crystal	space group	system	theory	remark	result
Re	P6$_3$/mmc, #194	freestanding [2$\bar{1}$$\bar{1}$0]-oriented nanowire, 1.25 nm in diameter,, temperature 300 K, axial current flow, 23 atoms in the 1D unit cell	PBEsol on rescaled r2SCAN geometries	not checked against measurements	Sharvin conductance 18.9 G₀; ballistic Landauer conductance per cross-sectional area G/A 1.20 ×10¹⁵ S/m²; ballistic conductance per unit area relative to bulk 1.04; conductivity normalised by its bulk value at the same constant τ 0.827
isolated Co adatom on Cu(100) whose top layer contains Au at a fraction of 1/4	-	-	r2SCAN+rVV10	the added element's arrangement is assumed	nearest-neighbor Cu distance at the lowest-energy site 2.37 Å; adatom height at the lowest-energy site, relative to the outermost atom of the clean surface 1.49 Å; Bader charge at the preferred adsorption site 0.26 e; unsigned Hirshfeld spin moment of the adatom in its ground-state adsorption site 2.14 μB
decomposition of surface-bound Ru(CH$_2$CHCHCH$_2$)(CO)$_3$ to surface-bound Ru(CH$_2$CHCHCH)(CO)$_3$ and H on Ru(0001) with 7.5 coadsorbed NH per nm²	-	1.59 nm² surface supercell	harmonic transition-state theory on RPBE//rev-vdW-DF2	a ligand is bound by another atom than usual; the layer has a lower arrangement that the search missed; may be too fast, as any rise to the separated fragments isn't counted; the reactant is unbound in this method, so this means little	log₁₀ of the forward rate constant k$_f$ (s⁻¹) at 200 °C 5.6; log₁₀ of the forward rate constant k$_f$ (s⁻¹) at 300 °C 6.8; log₁₀ of the forward rate constant k$_f$ (s⁻¹) at 400 °C 7.7
ZrO$_2$ (Pca2₁)	-	(011) film, -3% biaxial strain, homogeneous switching via the tetragonal phase	HSE06 on r2SCAN+rVV10 geometries	not checked against measurements	ferroelectric switching barrier 27.4 meV per formula unit
Ga1 P1	-	gold hopping between interstitial positions, path: the lowest for long-range travel, charge +1	DFT (PBEsol)	a rival form or path lies close; not checked against measurements	ΔV$_m$ (> 0 if the migration barrier rises under compression) -1.2 Å³; dE_m/dε for in-plane biaxial strain, (001) plane (ε > 0 in tension, min. over orientations) -4 meV/%; strain derivative of the migration barrier for biaxial strain in the (001) plane (tensile positive), maximum over orientations 12 meV/%; (∂E$_m$/∂ε)_min over orientations, uniaxial stress along [110], tension positive -50 meV/%; largest (most positive) strain coefficient of the migration energy among orientations, under uniaxial tension along [110] 47 meV/%
CH$_4$* on CH$_3$-precovered Ni-terminated δ-Ni$_2$Si(100) (cell axes ordered b < a < c, 7.6 CH$_3$ per nm²)	-	1.05 nm² surface supercell	rev-vdW-DF2	the search may have missed a lower arrangement of the layer	C–H bond length in the adsorbate 1.10 Å
m-HfO$_2$	-	selenium-for-oxygen substitution (Se$_{\mathrm{O}}$), charge +1, spin 1/2, on the O site with 3 Hf at a mean 2.08 Å, about C1 symmetry, nucleus: Se with 2 O at 2.44 to 2.55 Å and 4 Hf at 2.49 to 2.91 Å, part of the defect and with the most spin	r2SCAN on HSE06 geometries	this charge is never the stable one	net spin within the atom's Voronoi cell 0.515 electrons
gaseous SiMeBr	-	name: bromo(methyl)silicon	binary-encounter-Bethe (BEB) theory on G0W0 levels//ωB97X-D3(BJ)	not checked against measurements	k$_{ion}$ (Maxwellian electrons, k$_{BT}$ = 2 eV) 5e-16 m³/s; k$_{ion}$ (Maxwellian electrons, k$_{BT}$ = 3 eV) 3.6e-15 m³/s; k$_{ion}$ (Maxwellian electrons, k$_{BT}$ = 5 eV) 2.1e-14 m³/s; k$_{ion}$ (Maxwellian electrons, k$_{BT}$ = 10 eV) 9.5e-14 m³/s
the gas-phase ligand exchange Rh(acac)(cod) + SiCl4 → Rh(cod)Cl + SiCl3OC(CH3)(CHC(CH3)(O))	-	acac: acetylacetonate, cod: 1,5-cyclooctadiene	transition-state theory with Eckart tunneling on r2SCAN-D4//ωB97X-D3(BJ)	not checked against measurements	log10 of the high-pressure-limit rate constant (cm³ molecule⁻¹ s⁻¹) at 100 °C -23.4; log10 of the high-pressure-limit rate constant (cm³ molecule⁻¹ s⁻¹) at 200 °C -21.8; log10 of the high-pressure-limit rate constant (cm³ molecule⁻¹ s⁻¹) at 300 °C -20.7; log10 of the high-pressure-limit rate constant (cm³ molecule⁻¹ s⁻¹) at 400 °C -20.0
the reaction cyclo[C(CC)CCCHCH]* → CHCHC(CC)CC* on Al/Ru-terminated RuAl(110)	-	-	optB88-vdW//rev-vdW-DF2	the same calculation in rev-vdW-DF2 missed its lab check	activation energy (E$_a$) relative to the adsorbed reactant state 1.44 eV
substitutional Ti at the Hf site in an amorphous HfO$_2$ stack between TiN(001) electrodes	-	distance to the outermost electrode plane 8.7 Å, interface 2, in am-HfO$_2$, coordination 6 O, sheet density 8.6×10¹³ cm⁻²	hybrid DFT (HSE06)	one site in one model; a hybrid's energy for a metal is a doubtful reference; not checked against measurements	E$_f$(E$_F$ = E$_F$,electrode) relative to hcp Ti and hcp Hf 0.52 eV
Ge(100)-p(2×2) (clean, buckled dimers)	-	band of the C-C stretch of CH3 bonded to C (mixed with the N-C stretch of CH3 bonded to N; the 2nd highest in wavenumber of 3 such; 2 modes per cell) at the reacting site after the step Hf(NEtMe)4 → Hf(NEtMe)3* + NEtMe*, 1.3 nm² supercell	rev-vdW-DF2	the product may have lower forms	average length of the stretching bonds 1.527 Å